Computed values

Task: estimate the r²SCAN+rVV10 result for a surface W atom (bonded to 10 W, and to 2 C of the adsorbate; level with the adsorbate-free surface's top heavy atom) beside the adsorbed product of the step W(CO)5* → W(CO)4* + CO* (earlier: W(CO)6 dissociates at its bond to CO) on bare W(110) (coverage 0.88 per nm²) (remark: the product may have lower forms).
Answer: d_min(W–W) 2.67 Å, longest W–W bond 3.30 Å, shortest W–C bond length to the adsorbate 2.12 Å and d_max(W–C_ads) 2.45 Å